DFT results

formula & symmetry & case & functional & remark & result \\
\hline
Al3Zr & I4/mmm & free-standing 1.08 nm thick (001) film, D023 structure, 7 atomic layers, both faces Al-terminated and cut 2.14 Å above the next Al/Zr layer, 300 K, current along [010] & PBEsol + non-self-consistent spin-orbit coupling on rescaled r2SCAN geometries & not checked against measurements & conductance per unit width in the ballistic limit (Fermi energy shifted by -0.2 eV) 7.95 G₀/nm; conductance per unit width in the ballistic limit (Fermi energy shifted by -0.1 eV) 8.50 G₀/nm; conductance per unit width in the ballistic limit (Fermi energy shifted by +0.1 eV) 7.05 G₀/nm; conductance per unit width in the ballistic limit (Fermi energy shifted by +0.2 eV) 7.25 G₀/nm \\
the reaction SiH4* → SiH3* + H* on Ni/Si-terminated NiSi(111) precovered with 1.9 Me-amd per nm² & - & 1.54 nm² cell, Me-amd: N,N'-dimethylacetamidinate & harmonic transition-state theory on optB88-vdW//rev-vdW-DF2 & the same calculation in rev-vdW-DF2 missed its lab check on clean surfaces' barriers; the search may have missed a lower arrangement of the layer & base-10 logarithm of the reaction probability per incident gas molecule at 300 °C, if not blocked by the layer -4.7 \\